First-principles data

| Crystal | Space group | System | Theory | Remark | Result |
|---|---|---|---|---|---|
| CaGaSi₃ | Fmm2 | - | MACE-MPA-0 (machine-learned potential) | doubtful: it relaxed to a cell whose proportions differ from the given one's by over 8% | polycrystalline shear modulus in the Voigt-Reuss-Hill approximation 12.17 GPa; Young's modulus E in the Hill approximation 34.01 GPa; maximum zone-centre vibrational frequency of the computational cell 277.7 1/cm; energy relative to the composition-weighted average of CaGa₄ and CaSi₄ in their C2/m forms 33.39 meV atom⁻¹; polycrystalline Poisson's ratio ν (Hill average) 0.397; longitudinal sound velocity v_l (polycrystalline) 4.624 km/s |
| Ni3Pd | - | (111) film, about 8 Å thick, with Co for the outermost Ni | DFT (PBEsol) | doubtful | net magnetization 1.05 μB/atom |